First-principles data

GeS2 [Fdd2], +3% shear strain between [001] and [010] / PET-OMAD-S (machine-learned potential) / strain-induced change in total energy: 0.472 meV atom⁻¹ / shearing stress: 0.177 GPa
indium gallium arsenide (In2GaAs3) [Imm2, #44] / HSE06 / theoretical bandgap: 0.56 eV
La-Pt-Bi compound LaPtBi2 [P4/nmm, #129] / PBEsol / theoretical bandgap: 0.00 eV
Zn3HgSe2Te2 [R3m, #160] / Stillinger-Weber (force field) / lowest zone-centre optic mode frequency (negative when imaginary): 37.40 cm⁻¹
wurtzite MgTe [P63mc, #186], at 3 GPa / r2SCAN / lowest zone-centre optic mode frequency (negative when imaginary): 35.02 cm⁻¹ / κl,avg (300 K): 8.203 W/(m·K) / lattice thermal conductivity perpendicular to the c axis at 300 K: 7.745 W/(m·K) / c-axis phonon thermal conductivity κph at T = 300 K: 9.120 W/(m·K) / average κL at 300 K (isotopically pure): 8.499 W/(m·K)
CsLaMo2O8 [P-3m1] / r2SCAN / static dielectric constant ε0: 7.2
Hg4PbSe4Te [I-4m2, #119], at the lattice parameters of CdHg4Se4Te / GW (G0W0 from HSE06) / theoretical minimum direct energy gap: 0.569 eV
cadmium lead selenide (CdPb5Se6) [C2/m, #12] / PBEsol / theoretical bandgap: 0.57 eV